When Pb1 Sb2 Te4 [R-3m, no. 166] is calculated with r2SCAN with spin-orbit coupling, the signed inversion gap at the r2SCAN level (positive if normal, negative if inverted) is -0.13 eV.

When F2 I4 W1 [C2/m, no. 12] is calculated with r2SCAN with spin-orbit coupling, the signed inversion gap at the r2SCAN level (positive if normal, negative if inverted) is -0.07 eV.

When Bi2 O2 Te1 [I4/mmm, no. 139] is calculated with r2SCAN with spin-orbit coupling, the signed inversion gap at the r2SCAN level (positive if normal, negative if inverted) is 0.69 eV.

When La₂IrAs (lanthanum iridium arsenide) [Fm-3m, no. 225] is calculated with r2SCAN with spin-orbit coupling, the signed inversion gap at the r2SCAN level (positive if normal, negative if inverted) is 0.00 eV.

When BiBr (bismuth bromide) [Pnma, no. 62] is calculated with r2SCAN with spin-orbit coupling, the signed inversion gap at the r2SCAN level (positive if normal, negative if inverted) is -0.36 eV.

We ran r2SCAN with spin-orbit coupling on RbCdAs (rubidium cadmium arsenide) [P4/nmm, no. 129] and found that its signed inversion gap at the r2SCAN level (positive if normal, negative if inverted) is 0.62 eV.

We ran r2SCAN with spin-orbit coupling on BaSnI [R-3m] and found that its signed inversion gap at the r2SCAN level (positive if normal, negative if inverted) is -0.19 eV.